Simulation summary

F at the Σ7 (321)[-111] symmetric tilt grain boundary in fcc Ir, one solute atom per 0.83 nm² / RPBE (remark: the same calculation in r2SCAN missed its lab check) / E_seg,min (from a bulk Ir substitutional site, negative if bound) -1.54 eV